(011) NbVF$_6$ surface (P$\bar{1}$), top layer F, then 2 F by r2SCAN+U => surface formation energy 0.42 J m-2
(110) spinel CoCr$_2$O$_4$ surface, top layer a half-occupied layer of O, then a half-occupied layer of Cr, a half-occupied layer of O and CoCrO$_2$ by r2SCAN+U => surface formation energy 2.26 J m-2
Pb2CdO2Cl2 (C2/m), (20-3) surface, ending in Cl over O by r2SCAN+rVV10 => surface formation energy 0.44 J m-2
kosmochlor (NaCrSi$_2$O$_6$), (11$\bar{1}$) slab, top layer NaO, then SiO by r2SCAN+U => surface formation energy 1.40 J m-2
(001) IrCuAl$_2$ surface (Cmme), top layer a half-occupied layer of Cu, then Al by r2SCAN => surface formation energy 2.02 J m-2
BaP4Te2 (Pnma), (101) surface, ending in half a plane of Te over Ba by r2SCAN+rVV10 => surface formation energy 0.45 J m-2
(10$\bar{2}$) K$_2$Na$_2$IrO$_4$ surface (P2$_1$/c), top layer K, then Na by r2SCAN => surface formation energy 0.49 J m-2
(110) HfTi$_2$N surface (Cmmm), top layer a half-occupied layer of Hf, then Ti by r2SCAN => surface formation energy 2.48 J m-2
BiMg2O2(PO4) (Cmcm), (010) surface, ending in 2 O over P by r2SCAN => surface formation energy 1.28 J m-2
(0001) BaPd$_3$Cu$_2$ surface (P6/mmm), top layer a half-occupied layer of BaCu$_2$, then 3 Pd by r2SCAN => surface formation energy 1.48 J m-2
(100) In$_4$SbAs$_3$ surface (P$\bar{4}$3m), top layer a half-occupied layer of As, then 2 In by r2SCAN+rVV10 => surface formation energy 0.83 J m-2
(101) YPt$_5$Al$_2$ surface (I4/mmm), top layer a half-occupied layer of Y, then Pt by r2SCAN => surface formation energy 1.89 J m-2
(011) La$_4$C$_2$Br$_5$ surface (Immm), top layer a half-occupied layer of Br, then Br and La by r2SCAN+rVV10 => surface formation energy 0.36 J m-2
Y3CuSiS7 (P63), (10-10) surface, ending in S over S and Y by r2SCAN => surface formation energy 0.67 J m-2
(110) ZnSn$_2$O$_5$ surface (Cmcm), top layer 2 O, then O by r2SCAN => surface formation energy 0.89 J m-2
(001) Y$_2$FeAl$_4$Ge$_2$ surface (I4/mmm), top layer Y, then Ge by r2SCAN => surface formation energy 0.83 J m-2
NiMnP2O7 (C2), (20-1) surface, ending in O over O, half a plane of NiMnP2O2 and O by r2SCAN+U => surface formation energy 0.93 J m-2
CaScO(AsO$_4$) (C2/c), (110) slab, top layer O, then CaOAs by r2SCAN => surface formation energy 0.91 J m-2
(001) Sr$_2$Au$_4$Ge$_3$Si surface (P$\bar{4}$m2), top layer a half-occupied layer of Au, then Ge by r2SCAN => surface formation energy 0.98 J m-2
CaPtSi (P21/c), (001) surface, ending in Si over Ca by r2SCAN => surface formation energy 1.35 J m-2
(110) CeCr$_4$Al$_8$ surface (I4/mmm), top layer a half-occupied layer of Cr, then 2 Al by r2SCAN => surface formation energy 1.74 J m-2
(10$\bar{1}$0) Zr$_5$ZnSb$_3$ surface (P6$_3$/mcm), top layer Sb, then Zr by r2SCAN => surface formation energy 1.24 J m-2
(011) LaCuTeS surface (P2$_1$/c), top layer Te, then La by r2SCAN => surface formation energy 0.58 J m-2
(103) YRh$_2$Si$_2$ surface (I4/mmm), top layer Rh, then Si by r2SCAN => surface formation energy 1.73 J m-2